First-principles data

compound; symmetry; functional; magnetic moment [Bohr magnetons per atom]
tetragonal HfZrCrN3; I4mm; DFT (PBE); 0.42
trigonal Cu2ZnSnO4; P-3m1; DFT (PBE); 0.00